Simulation summary

gaseous GaMe(CF3), name: methyl(trifluoromethyl)gallium by ωB97X-D3(BJ) → q_Hirshfeld(Ga) 0.38 e, net Hirshfeld charge on the Me ligand -0.12 e, Hirshfeld charge on the CF₃ group -0.26 e, Hirshfeld atomic spin population of gallium 0.72, Hirshfeld-partitioned spin population of the methyl fragment 0.15, Hirshfeld ρ_spin(CF3) 0.13
gaseous GaMeF2⁻, doublet, anion of: difluoro(methyl)gallium by ωB97X-D3(BJ) → q_Hirshfeld(Ga) 0.15 e, net Hirshfeld charge on the Me ligand -0.30 e, partial charge per F atom (Hirshfeld) -0.42 e, Hirshfeld atomic spin population of gallium 0.75, Hirshfeld-partitioned spin population of the methyl fragment 0.15, Hirshfeld spin density on each fluorine atom 0.05
gaseous Ga(NEt2)3, name: tris(diethylamido)gallium by ωB97X-D3(BJ) → q_Hirshfeld(Ga) 0.53 e, Hirshfeld charge on each diethylamido ligand -0.17 e
gaseous GaMe2(Me-amd)⁺, doublet, cation of: (N,N'-dimethylacetamidinato)dimethylgallium by ωB97X-D3(BJ) → q_Hirshfeld(Ga) 0.54 e, sum of Hirshfeld atomic charges within each CH3 ligand -0.09 e, Hirshfeld charge on the N,N'-dimethylacetamidinato ligand 0.65 e, Hirshfeld atomic spin population of gallium 0.01, Hirshfeld spin population of each methyl group bound to the central atom 0, Hirshfeld spin population on the N,N'-dimethylacetamidinato ligand 0.99
gaseous GaH2(NHtBu)⁺, doublet, cation of: (tert-butylamido)dihydridogallium by ωB97X-D3(BJ) → q_Hirshfeld(Ga) 0.59 e, Hirshfeld net atomic charge of each hydrogen atom bonded only to the central gallium atom -0.07 e, Hirshfeld charge on the tert-butylamido ligand 0.54 e, Hirshfeld atomic spin population of gallium 0.03, Hirshfeld ρ_s per terminal H at the central Ga 0.02, Hirshfeld spin population on the tert-butylamido ligand 0.94
gaseous GaBr3(C2H4)⁺, doublet, cation of: tribromo(ethylene)gallium by ωB97X-D3(BJ) → q_Hirshfeld(Ga) 0.44 e, minimum Hirshfeld charge on a single Br atom -0.05 e, highest net charge on an individual bromine atom from Hirshfeld population analysis 0.12 e, Hirshfeld charge of the ethene ligand 0.38 e, Hirshfeld atomic spin population of gallium 0.01, min. Hirshfeld spin on one Br atom 0.00
gaseous GaCl(AsH3)⁻, doublet, anion of: (arsine)chlorogallium by ωB97X-D3(BJ) → q_Hirshfeld(Ga) -0.43 e, q_Hirshfeld(Cl) -0.47 e, Hirshfeld charge on the arsine ligand -0.10 e, Hirshfeld atomic spin population of gallium 0.84, Hirshfeld atomic spin population of chlorine 0.05, Hirshfeld spin population on the arsine ligand 0.11
gaseous GaCl2(NMe3)⁺, singlet, cation of: dichloro(trimethylamine)gallium by ωB97X-D3(BJ) → q_Hirshfeld(Ga) 0.61 e, partial charge per Cl atom (Hirshfeld) -0.09 e, Hirshfeld charge on the trimethylamine ligand 0.57 e
gaseous GaEtCl2⁻, doublet, anion of: dichloro(ethyl)gallium by ωB97X-D3(BJ) → q_Hirshfeld(Ga) 0.12 e, q_Hirshfeld(Et) -0.31 e, partial charge per Cl atom (Hirshfeld) -0.40 e, Hirshfeld atomic spin population of gallium 0.70, net Hirshfeld spin population (α − β) on CH2CH3 0.15, Hirshfeld spin density on each chlorine atom 0.08
gaseous GaHMeCl⁺, doublet, cation of: chlorohydrido(methyl)gallium by ωB97X-D3(BJ) → q_Hirshfeld(Ga) 0.71 e, Hirshfeld charge q of the H atom bonded only to the central Ga 0.01 e, net Hirshfeld charge on the Me ligand 0.30 e, q_Hirshfeld(Cl) -0.02 e, Hirshfeld atomic spin population of gallium 0.16, Hirshfeld atomic spin population of the lone hydrogen atom on the central gallium 0.07
gaseous GaH2(OH2)⁺, singlet, cation of: aquadihydridogallium by ωB97X-D3(BJ) → q_Hirshfeld(Ga) 0.72 e, Hirshfeld net atomic charge of each hydrogen atom bonded only to the central gallium atom -0.04 e, Hirshfeld charge on the aqua ligand 0.36 e
gaseous GaMe3(PMe3)⁺, doublet, cation of: trimethyl(trimethylphosphine)gallium by ωB97X-D3(BJ) → q_Hirshfeld(Ga) 0.43 e, lowest Hirshfeld charge on a single methyl ligand -0.09 e, highest Hirshfeld charge on any one methyl ligand 0.21 e, Hirshfeld charge on the trimethylphosphine ligand 0.55 e, Hirshfeld atomic spin population of gallium 0.12, min. Hirshfeld spin pop., single CH3 ligand 0.04
gaseous Ga(CH2Ph)Cl2⁺, doublet, cation of: (benzyl)dichlorogallium by ωB97X-D3(BJ) → q_Hirshfeld(Ga) 0.57 e, Hirshfeld charge on the benzyl ligand 0.66 e, partial charge per Cl atom (Hirshfeld) -0.12 e, Hirshfeld atomic spin population of gallium 0.08, Hirshfeld spin population on the benzyl ligand 0.87, Hirshfeld spin density on each chlorine atom 0.03
gaseous Ga(OEt)3, name: triethoxogallium by ωB97X-D3(BJ) → q_Hirshfeld(Ga) 0.66 e, Hirshfeld charge on each ethoxo ligand -0.22 e
gaseous GaClBr2, name: dibromochlorogallium by ωB97X-D3(BJ) → q_Hirshfeld(Ga) 0.46 e, q_Hirshfeld(Cl) -0.18 e, partial charge per Br atom (Hirshfeld) -0.14 e
gaseous GaFCl, name: chlorofluorogallium by ωB97X-D3(BJ) → q_Hirshfeld(Ga) 0.50 e, q_Hirshfeld(F) -0.30 e, q_Hirshfeld(Cl) -0.20 e, Hirshfeld atomic spin population of gallium 0.74, Hirshfeld atomic spin population of fluorine 0.10, Hirshfeld atomic spin population of chlorine 0.17
gaseous GaCl3(SMe2), name: trichloro(dimethyl sulfide)gallium by ωB97X-D3(BJ) → q_Hirshfeld(Ga) 0.36 e, partial charge per Cl atom (Hirshfeld) -0.24 e, Hirshfeld charge on the dimethyl sulfide ligand 0.36 e
gaseous GaMe(NH2)⁺, singlet, cation of: amido(methyl)gallium by ωB97X-D3(BJ) → q_Hirshfeld(Ga) 0.89 e, net Hirshfeld charge on the Me ligand 0.10 e, Hirshfeld group charge q(NH2) of the amido ligand 0.01 e
gaseous GaH2(PH3)⁻, singlet, anion of: dihydrido(phosphine)gallium by ωB97X-D3(BJ) → q_Hirshfeld(Ga) -0.43 e, Hirshfeld net atomic charge of each hydrogen atom bonded only to the central gallium atom -0.25 e, Hirshfeld charge on PH3 -0.08 e
gaseous GaF3(PMe3)⁺, doublet, in loosely held pieces, cation of: trifluoro(trimethylphosphine)gallium by ωB97X-D3(BJ) → q_Hirshfeld(Ga) 0.86 e, minimum Hirshfeld charge on a single F atom -0.26 e, highest net charge on an individual fluorine atom from Hirshfeld population analysis -0.24 e, Hirshfeld atomic spin population of gallium 0.02, min. Hirshfeld spin on one F atom 0.00, max. Hirshfeld spin on any one F atom 0.02
gaseous GaF3(CO), name: carbonyltrifluorogallium by ωB97X-D3(BJ) → q_Hirshfeld(Ga) 0.67 e, partial charge per F atom (Hirshfeld) -0.30 e, q_Hirshfeld(CO) 0.24 e
gaseous GaHEt, name: ethylhydridogallium by ωB97X-D3(BJ) → q_Hirshfeld(Ga) 0.29 e, Hirshfeld charge q of the H atom bonded only to the central Ga -0.14 e, q_Hirshfeld(Et) -0.15 e, Hirshfeld atomic spin population of gallium 0.74, Hirshfeld atomic spin population of the lone hydrogen atom on the central gallium 0.10, net Hirshfeld spin population (α − β) on CH2CH3 0.16
gaseous GaMe3(CO), name: carbonyltrimethylgallium by ωB97X-D3(BJ) → q_Hirshfeld(Ga) 0.42 e, sum of Hirshfeld atomic charges within each CH3 ligand -0.19 e, q_Hirshfeld(CO) 0.16 e
gaseous GaMe2(SiMe3)⁺, doublet, cation of: dimethyl(trimethylsilyl)gallium by ωB97X-D3(BJ) → q_Hirshfeld(Ga) 0.58 e, sum of Hirshfeld atomic charges within each CH3 ligand -0.02 e, Hirshfeld charge on the trimethylsilyl ligand 0.45 e, Hirshfeld atomic spin population of gallium 0.28, Hirshfeld spin population of each methyl group bound to the central atom 0.08, Hirshfeld spin population on the trimethylsilyl ligand 0.55
gaseous GaMe2(vinyl)⁺, doublet, cation of: dimethyl(vinyl)gallium by ωB97X-D3(BJ) → q_Hirshfeld(Ga) 0.67 e, lowest Hirshfeld charge on a single methyl ligand 0.02 e, highest Hirshfeld charge on any one methyl ligand 0.27 e, vinyl ligand charge (Hirshfeld) 0.05 e, Hirshfeld atomic spin population of gallium 0.15, min. Hirshfeld spin pop., single CH3 ligand 0.06
gaseous Ga(OiPr)2⁺, singlet, cation of: diisopropoxogallium by ωB97X-D3(BJ) → q_Hirshfeld(Ga) 0.80 e, Hirshfeld charge on each isopropoxo ligand 0.10 e
gaseous GaCl2(dmp)⁻, doublet, rearranged, anion of: dichloro(3-dimethylaminopropyl)gallium by ωB97X-D3(BJ) → q_Hirshfeld(Ga) 0.12 e, partial charge per Cl atom (Hirshfeld) -0.39 e, Hirshfeld atomic spin population of gallium 0.70, Hirshfeld spin density on each chlorine atom 0.07
gaseous Ga(SH)⁺, doublet, cation of: (sulfanyl)gallium by ωB97X-D3(BJ) → q_Hirshfeld(Ga) 0.81 e, Hirshfeld (stockholder) charge of the sulphanyl (SH) ligand 0.19 e, Hirshfeld atomic spin population of gallium 0.58, Hirshfeld spin population on the sulfanyl ligand 0.42
gaseous GaMe2(PH3)⁻, singlet, anion of: dimethyl(phosphine)gallium by ωB97X-D3(BJ) → q_Hirshfeld(Ga) -0.15 e, lowest Hirshfeld charge on a single methyl ligand -0.39 e, highest Hirshfeld charge on any one methyl ligand -0.38 e, Hirshfeld charge on PH3 -0.08 e
gaseous Ga(SiH3)2, name: bis(silyl)gallium by ωB97X-D3(BJ) → q_Hirshfeld(Ga) 0.17 e, Hirshfeld charge on each silyl ligand -0.09 e, Hirshfeld atomic spin population of gallium 0.70, Hirshfeld spin population on each silyl ligand 0.15
gaseous Ga(Me-amd)⁻, doublet, rearranged, anion of: (N,N'-dimethylacetamidinato)gallium by ωB97X-D3(BJ) (remark: the ion is at best metastable) → q_Hirshfeld(Ga) -0.35 e, Hirshfeld atomic spin population of gallium 0.80
gaseous GaEt2, name: diethylgallium by ωB97X-D3(BJ) → q_Hirshfeld(Ga) 0.31 e, Hirshfeld charge on each ethyl group -0.15 e, Hirshfeld atomic spin population of gallium 0.71, Hirshfeld spin population on each ethyl ligand 0.14